| Formula | Space group | Case | Functional | Remark | Substitution energy [eV] |
|---|---|---|---|---|---|
| Pd4Ag5 | No. 12 | substitutional indium on the palladium site (next to 8 Ag and 4 Pd), 1/16 substitution | SG4 | doubtful: it includes the strain energy of another functional's geometry | -1.13 |